First-principles data

Within r2SCAN+D3, the Mo-Pt compound MoPt (space group Pmma) is found to have a formation energy of -0.4 eV/atom.